Simulation summary

mBJ run on ScIn3AlN5 (space group Imm2) finished: calculated electronic band gap = 1.54 eV
MACE-MPA-0 (machine-learned potential) run on PtTe2 (space group Pnma) (remark: doubtful: it includes the strain energy of another functional's geometry) finished: total energy relative to the octahedrally coordinated 1T polytype = 54.21 meV/atom